Computed values

decomposition of adsorbed HCOOH to adsorbed HCO and adsorbed OH on Mo(110) with 7.1 preadsorbed F atoms per nm², lateral cell area: 1.12 nm²
functional: RPBE//rev-vdW-DF2
remark: not checked against measurements; the layer rearranges into a higher form than its reference, and a lower one may exist
surface reaction energy ΔE, each adsorbate in its own cell: -1.10 eV

reaction CCCHO* + O* → CCCO* + OH* on the Ru(10-15) surface
functional: RPBE//rev-vdW-DF2
remark: not checked against measurements
surface reaction energy ΔE, each adsorbate in its own cell: 0.11 eV

the reaction Ti(N(CH3)2)2(NH)* → Ti(N(CH3)2)2N* + H* on N/Ti-terminated TiN(100)
functional: optB88-vdW//rev-vdW-DF2
remark: this method puts whole depositions too far uphill
surface reaction energy ΔE, each adsorbate in its own cell: 0.48 eV

reaction Ni(iPr-amd)2* → Ni(CH3CH(CH3)NC(CH3)NC(CH3)CH3)(iPr-amd)* + H* on Al/Ni-terminated NiAl(110), iPr-amd: N,N'-diisopropylacetamidinate
functional: rev-vdW-DF2
remark: this method puts whole depositions too far uphill
surface reaction energy ΔE, each adsorbate in its own cell: -0.64 eV

the reaction WCl5* + SiH3* → WCl4* + SiH3Cl* on W(110)
functional: r2SCAN+rVV10//rev-vdW-DF2
remark: this method puts whole depositions too far uphill
surface reaction energy ΔE, each adsorbate in its own cell: -0.10 eV

H-covered Si(001)-2×1, strained by +1.5% in its plane, reaction H* + H* → H2(g) (recombinative desorption) at the two atoms of one dimer (Si-H and Si-H), 2.44 nm² cell
functional: HSE06-D3(BJ)//r2SCAN+rVV10 with a CCSD(T) cluster correction
remark: not checked against measurements
reaction energy to the separated products: 2.16 eV
surface reaction energy excluding product desorption: 2.13 eV
desorption energy of the gaseous product: 0.03 eV

the reaction RhCl(CO)2* + AlH3* → AlH3Cl* + Rh(CO)2* on Al/Rh-terminated RhAl(110)
functional: optB88-vdW//rev-vdW-DF2
remark: this method puts whole depositions too far uphill
surface reaction energy ΔE, each adsorbate in its own cell: -1.02 eV

amorphous SiO2 with 4.1 OH groups per square nanometer, reaction O-H* + O-ZnMe* → (O)2Zn* + CH4 (later ligand exchange; following O-H* + ZnMe2 → O-ZnMe* + CH4; the grafted Zn is bonded to one O of the surface), lateral cell area of 1.45 nm²
functional: ωB97M-V//r2SCAN+rVV10
remark: not checked against measurements; may be largely strain; one patch of a glass that a learned potential made
reaction energy to the separated products: 0.11 eV
surface reaction energy excluding product desorption: -0.05 eV
desorption energy of the gaseous product: 0.16 eV

scission of surface-bound PO into adsorbed O and P on the Si-terminated (011) plane of PtSi (Miller indices referred to axes with b < a < c)
functional: rev-vdW-DF2
remark: not checked against measurements; the surface itself rearranges
surface reaction energy ΔE, each adsorbate in its own cell: 0.62 eV

Si0.5Ge0.5(100) (2×1) reconstruction with one Cl on each atom of the dimers, etch step (*Si)SiCl3 + H(g) → *Si• + SiHCl3(g) (H• breaking the last Si-Si back bond; once the site has reacted with 2 Cl2), A = 1.22 nm² per surface cell
functional: r2SCAN+rVV10
remark: not checked against measurements; includes the strain of a crowded layer; one random arrangement of the alloy; other bonds change too
E_rxn, isolated reactants to isolated products: -3.49 eV
ΔE_rxn (separated reactants → adsorbed products, before desorption): -3.79 eV
product desorption energy: 0.31 eV

reaction RuH(PF3)3* → Ru(PF3)3* + H* on Ru/Si-terminated CsCl-type RuSi(110)
functional: RPBE//rev-vdW-DF2
remark: this method puts whole depositions too far uphill
surface reaction energy ΔE, each adsorbate in its own cell: 0.11 eV

reaction Hf(N(CH3)2)2(NH2)* → Hf(N(CH3)2)2* + NH2* on Hf/N-terminated HfN(100)
functional: optB88-vdW//rev-vdW-DF2
remark: this method puts whole depositions too far uphill; the program warned about an electronic state
surface reaction energy ΔE, each adsorbate in its own cell: 0.26 eV

the reaction CH3CH2CHC* → CH2CH2CHC* + H* on Ir(211)
functional: r2SCAN+rVV10//rev-vdW-DF2
remark: not checked against measurements
surface reaction energy ΔE, each adsorbate in its own cell: -0.54 eV

the reaction IrCp(CO)2* → Ir(CO)2* + (Cp)* on Al/Ir-terminated IrAl(110)
functional: r2SCAN+rVV10//rev-vdW-DF2
remark: this method puts whole depositions too far uphill
surface reaction energy ΔE, each adsorbate in its own cell: -0.05 eV

amorphous Si3N4 with 4.3 NH2 and 4.3 NH per nm², reaction [C7H5O2]* + MoO2Cl2 → Cl* + [C7H5O2]MoO2Cl at a full inhibitor layer of benzoic acid (bound by PhCOOH + NH2* → C7H5O2* + NH3; 4.3 per nm²), 1.16 nm² cell
functional: optB88-vdW//r2SCAN+rVV10
remark: not checked against measurements; its edge-sharing tetrahedra may be unusually reactive; one patch of a glass that a learned potential made; the slab has a lower form
reaction energy to the adsorbed products, relative to the separated reactants: 0.30 eV
ΔE, separated reactants → separated products: 0.74 eV

organosilicate glass (SiCOH) with CH3/Si = 1/3 (Si30C10O55H30 model), reaction Si-O + NH3 → Si-NH2 + H-O of one molecule with one Si-O bond, one bond selected for low ETS, r = 1.63 Å, CN(attacked Si) = 4 O, CN(leaving O) = 2 Si, θ(Si–O–Si) = 126°
functional: PBE0-D3(BJ) on r2SCAN+rVV10 geometries
remark: the same calculation in r2SCAN+rVV10 missed its lab check on reaction energies; the glass is a bond-switching model
overall reaction energy from the free gas molecule and guest-free glass to the product (negative if downhill): 0.23 eV